1. Ni2Mg3F12 (space group No. 65): r2SCAN+U cell volume per atom 11.0 Å³/atom
2. NiLi7 (space group No. 225): DFT (r2SCAN) enthalpy of formation 0.12 eV per atom